DFT results

| Formula | Symmetry | System | Theory | Lowest optical phonon at the zone centre (negative if imaginary) [cm⁻¹] | Mean electronic relative permittivity | Long-wavelength refractive index (mean over directions) | Birefringence (extraordinary less ordinary index) |
|---|---|---|---|---|---|---|---|
| Ga2Se2Te | I4_1md | [001] axis strained uniaxially by +1% | r2SCAN meta-GGA | 44.60 | 6.204 | 2.491 | -0.089 |